DFT results

Q: What does rev-vdW-DF2 give for Ti(HCl)(NH)Cl₃(ads) on TiN(100) with N/Ti termination?
A: The internal Ti-N bond length of the adsorbate is 1.85 Å and the internal N-H bond length of the adsorbate is 1.02 Å.